(100)-oriented C15 Co2Ta surface [Fd-3m], a half-occupied layer of Ta termination above 2 Co by r2SCAN meta-GGA -> tensile surface stress averaged over directions 2.4 N/m
(31-1)-oriented Sn3Mn2O8 surface [C2/m], O termination above SnO2 by r2SCAN+U -> tensile surface stress averaged over directions 0.9 N/m
(010)-oriented GaIrRuY2 surface [Imm2], Y termination above RuIrGa by r2SCAN meta-GGA -> tensile surface stress averaged over directions 2.2 N/m
CaIr2Si2 [I4/mmm], (101) surface, ending in Si over Ir by r2SCAN meta-GGA -> tensile surface stress averaged over directions -1.0 N/m
(001)-oriented Sn2KCl5 surface [I4/mcm], a half-occupied layer of K termination above 2 Cl by r2SCAN+rVV10 -> tensile surface stress averaged over directions -0.2 N/m
(100)-oriented Ti3Ba2O8 surface [C2/m], Ba termination above O by r2SCAN meta-GGA -> tensile surface stress averaged over directions 0.4 N/m
(100)-oriented TaHfC2 surface [P4/mmm], a half-occupied layer of TaC termination above HfC by r2SCAN meta-GGA -> tensile surface stress averaged over directions 0.6 N/m
(010)-oriented Au4Sr3Si4 surface [Immm], Au4Sr3Si4 termination above Au4Sr3Si4 by r2SCAN meta-GGA -> tensile surface stress averaged over directions 0.7 N/m
(10-11)-oriented delafossite RhAgO2 surface, a half-occupied layer of Ag termination above O by r2SCAN meta-GGA -> tensile surface stress averaged over directions 0.7 N/m
(100)-oriented In9Ni4Pr11 surface [Cmmm], 2 Pr termination above Pr by r2SCAN meta-GGA -> tensile surface stress averaged over directions 0.2 N/m
CsCu5Se3 [Pmma], (001) surface, ending in Cs over 2 Se by r2SCAN meta-GGA -> tensile surface stress averaged over directions 0.3 N/m
CsCuUSe3 [Cmcm], (010) surface, ending in Cs over 2 Se by r2SCAN+rVV10 -> tensile surface stress averaged over directions -0.2 N/m
(101)-oriented Ir4Fe surface [I4/m], a half-occupied layer of Fe termination above Ir by r2SCAN meta-GGA -> tensile surface stress averaged over directions 1.6 N/m
(0001)-oriented AuYSi surface [P63/mmc], a half-occupied layer of Y termination above AuSi by r2SCAN meta-GGA -> tensile surface stress averaged over directions -0.9 N/m
Bi2(SeO3)2(SeO4) [C2/c], (100) surface, ending in O over O and Bi by r2SCAN meta-GGA -> tensile surface stress averaged over directions -0.2 N/m
(001)-oriented Al3CuAs2Se2 surface [P-4m2], a half-occupied layer of Cu termination above Se by r2SCAN meta-GGA -> tensile surface stress averaged over directions 0.0 N/m
RuSi [Immm], (011) surface, ending in Si over Ru by r2SCAN meta-GGA -> tensile surface stress averaged over directions 3.3 N/m
CsCl-type RhIn [Pm-3m], (100) surface, ending in half a plane of In over Rh by r2SCAN meta-GGA -> tensile surface stress averaged over directions 1.9 N/m
(110)-oriented InCu4Ho surface [F-43m], a half-occupied layer of Cu termination above HoCu2In by r2SCAN meta-GGA -> tensile surface stress averaged over directions 1.4 N/m
wurtzite InSb [P63mc], (10-10) surface, ending in InSb over InSb by r2SCAN+rVV10 -> tensile surface stress averaged over directions 0.4 N/m
(0001)-oriented Zn2CaSb2 surface [P-3m1], Zn termination above Sb by r2SCAN+rVV10 -> tensile surface stress averaged over directions -0.1 N/m
(111)-oriented AuEu2Ge3 surface [Fmmm], AuGe termination above 2 Eu by r2SCAN meta-GGA -> tensile surface stress averaged over directions 0.4 N/m
MgNi2Bi4 [Cmcm], (023) surface, ending in Bi over Bi, MgBi, Ni and NiBi by r2SCAN+rVV10 -> tensile surface stress averaged over directions 0.5 N/m
(010)-oriented Al4Ba7Sb9 surface [Pmmn], Ba termination above Sb and Ba2AlSb2 by r2SCAN+rVV10 -> tensile surface stress averaged over directions 0.6 N/m